DFT results

formula, space group, case, theory, volume [Å³/atom]
ReF₆ (rhenium(VI) fluoride), #148, at 1 gigapascals, rVV10, 13
Ti₄Si₅Ge₃, #8, -, HSE, 15